ordered Cd0.25Mg0.25Zn0.5S (space group P3m1) by MS2 (remark: doubtful: it includes the strain energy of another functional's geometry) => formation enthalpy -0.94 eV atom⁻¹
GaSe, 2D form, parallel-stacked bilayer, Se on top of Ga by PBE+D3(BJ) => ionization potential 5.49 eV
FeSSe (space group Pmn2_1) by MACE-MPA-0 (machine-learned potential) => shear modulus (VRH average) 94.32 GPa, Hill-averaged Young's modulus 230.1 GPa, highest zone-center phonon frequency of the computed cell 330.1 1/cm, Poisson's ratio ν_H in the Hill approximation 0.220, longitudinal wave speed c_L in a polycrystal 6.487 km s⁻¹, speed of sound (shear waves, polycrystal) 3.888 km s⁻¹
ordered Ga0.5Al0.5P (space group P-4m2) by PBE => unit-cell parameter a 3.895 Å, unit cell dimension c 5.500 Å, crystal density 3.157 g/cm3, average nearest-neighbor distance 2.382 Å, mean interatomic distance between aluminum and its 4 nearest neighbouring atoms 2.380 Å
NbS2, 2D form, bilayer, parallel stacking, S above a hollow site by PBE+D3(BJ) => workfunction 6.09 eV
GeSb2Se4, 2D form, bilayer, 0° twist, Se over deeper-lying Se by LDA => electronic density of states near the Fermi level (within about 0.2 eV) 0.116 states/eV per atom
rock-salt HfN by LDA => electronic density of states near the Fermi level (within about 0.4 eV) 0.287 states/eV per atom
BP, 2D form, bilayer, 0° twist, B atop B by LDA => ionization potential 5.01 eV
ordered Zr0.5Ti0.5CrN2 (space group P4/mmm), (2+2) SL by PBE => magnetic moment 0.66 Bohr magnetons per atom
Au3CuSn4 (space group P2/m) by r2SCAN+rVV10 (remark: doubtful: it includes the strain energy of another functional's geometry) => formation enthalpy -0.11 eV atom⁻¹
ordered TiMo0.5W0.5Se4 (space group P-6m2), (2+2) SL by rev-vdW-DF2 => calculated band-gap energy 0.00 eV
AlCuNi (space group P3m1) by r2SCAN (remark: doubtful: it includes the strain energy of another functional's geometry) => formation enthalpy -0.14 eV atom⁻¹
ordered Al0.5Ga0.5As (space group P3m1), (2+2) SL by GW (G₀W₀@PBE) => calculated band-gap energy 1.71 eV
GaS, 2D form, 180°-twisted bilayer, S-on-S stacking by PET-MAD-S 1.6+D3(BJ) (machine-learned potential) => interlayer binding energy of the bilayer 0.174 J/m²
AgCu2In (space group P4/mmm) by MACE-MPA-0 (machine-learned potential) => formation enthalpy 0.04 eV atom⁻¹
O4SnTi (space group Cmmm), (1+1) SL by r2SCAN => atomic volume 11.3 Å3/atom